Simulation summary

Calculations on the pre-reactive complex for the protonolysis reaction Ta(CH3)3Cl2 + HBr → Ta(CH3)3BrCl + HCl in the gas phase (calculated as a singlet) with ωB97X-D3(BJ) yield a Ta-Cl internuclear distance for the bond broken in going from reactants to products of 2.35 Å, a Ta-Cl Mayer bond order (bond broken by the reaction) of 1.04, a H-Br internuclear distance for the bond broken in going from reactants to products of 1.43 Å, a H-Br Mayer bond order (bond broken by the reaction) of 0.95, a tantalum–bromine distance for the bond that the reaction forms of 4.14 Å and a Ta-Br Mayer bond order (bond formed by the reaction) of 0.06.